Compound  Space group  Case  Theory  Remark  Result
CdHgTe2  R3m  (11-20) surface, 7.1 Å film  HSE06 hybrid DFT  -  E$_{vac}$ − E$_{CBM}$ 3.92 eV
ordered Sn$_{0.4}$Ge$_{0.6}$  Cm, no. 8  As incorporated on the Ge sublattice (site 6 of 6), site fraction 1/18  DFT (PBEsol)  -  a-axis length 14.17 Å; unit-cell parameter b 4.283 Å; lattice parameter c 10.44 Å; average of the 4 shortest interatomic distances from the doping site 2.605 Å; relative variation of the volume per atom 0.890 %
Mn-Ir compound Mn$_{3}$Ir  P6$_{3}$/mmc, no. 194  (0001) face, slab thickness = 6.0 Å  DFT (PBE)  doubtful: it includes the strain energy of another functional's geometry  E$_{surf}$ 2.89 J m-2
Ba2LaSbO6  C2/m  -  MACE-MPA-0 (machine-learned potential)  -  atomic volume 16.6 Å³ per atom
GeBiSbSe$_{4}$  R3m, no. 160  sheet, 1L  rSCAN  doubtful  E$_{vac}$ − E$_{CBM}$ 5.74 eV
iron gallium arsenide (Fe$_{2}$GaAs)  P2$_{1}$, no. 4  (100) face, slab thickness = 13.6 Å  DFT-LDA  doubtful  DOS within ~0.2 eV of E$_{F}$ 1.394 states/eV per atom
ordered MoS$_{1.5}$Se$_{0.5}$  P3m1, no. 156  neutral Mo vacancy (next to 6 S), 24-atom supercell, elemental reference states  PBE+D3(BJ)  -  formation enthalpy 6.87 eV
In3As2Sb  P3m1  (11-20) surface, 8.8 Å film  DFT (PBEsol)  -  calculated direct gap E$_{g}$,dir 0.757 eV